monoclinic hafnium oxide, Mg-for-Hf substitution, N↑ − N↓ equivalent to 0 μB at q = 0 and 1 μB at q = -1; DD-r2SCAN (remark: one charge is never the lowest (negative U); one vibration describes it poorly; such values missed their lab check); energy of the effective phonon mode at charge 0, 1D configuration coordinate for the 0/-1 transition 83 meV; dimensionless Huang–Rhys coupling constant S for the defect relaxing in charge state -1 from its charge 0 geometry 120; energy of the effective phonon mode at charge -1, 1D configuration coordinate for the 0/-1 transition 35 meV
loss of H⁻ from WH2 on gas-phase electron attachment to leave neutral WH; B2GP-PLYP-D3(BJ)//ωB97X-D3(BJ) (remark: not checked against measurements); thermochemical threshold at 0 K 2.32 eV
amorphous In-Zn oxide (In:Zn = 1:1), Zn atom (bonded to 4 O at 1.95 to 2.03 Å), defect-free, quenched sample 2; LAK on r2SCAN geometries (remark: such values missed their lab check; a learned potential made the glass); ⁶⁷Zn quadrupolar coupling constant C_Q 23.1 MHz
LaRh2P2 in P4/nmm, r2SCAN-relaxed structure; PBEsol + Boltzmann transport with a constant mean free path (remark: not checked against measurements); transverse Lorentz-force magnetoresistance Δρ/ρ (mean over three axes, B × MFP = 100 T nm) 2.0 %; transverse Lorentz-force magnetoresistance Δρ/ρ (mean over three axes, B × MFP = 1000 T nm) 45 %; orbital magnetoresistance with field parallel to current (average of three axes, B times mean free path = 100 T nm) 1.0 %; orbital magnetoresistance with field parallel to current (average of three axes, B times mean free path = 1000 T nm) 16 %
gas-phase ion-pair formation e⁻ + nBu → nPr⁺ (rearranged) + CH2⁻ + e⁻, parent molecule: butyl radical; ωB97M-V//ωB97X-D3(BJ) (remark: not checked against measurements); thermochemical threshold at 0 K 10.64 eV
4H-silicon carbide, pair made of a P-for-Si substitution and a F-for-C substitution, 4H polytype, charge 0, on the Si site with 4 C at 1.89 to 1.90 Å and the C site with 4 Si at 1.89 Å, atom: C with 1 P at 1.88 Å and 3 Si at 1.88 to 1.92 Å, 1.9 Å from the defect; PBEsol ΔSCF on r2SCAN geometries (remark: such values missed their lab check); C 1s XPS chemical shift vs. the equivalent site in the defect-free crystal 0.46 eV; C 1s core-level binding energy shift relative to the average over C sites in the perfect crystal 0.48 eV
an adatom of H on free-standing monolayer GeSe (puckered); rev-vdW-DF2 (remark: a carrier spreads over the cell; its spin or shape changed in this method; not checked against measurements); binding energy of the free neutral atom to the sheet (positive if bound) 1.44 eV
the reaction Si2H6* + Cl* → SiH3SiH2* + HCl* on Rh(111) precovered with 6.0 Cl per nm², 1.01 nm² cell; rev-vdW-DF2 (remark: not checked against measurements; it may split as it lands; a bond is so stretched that an adsorbate may be little more than its pieces; an adsorbed state may be short-lived); reaction energy at infinite separation of the adsorbed species -2.40 eV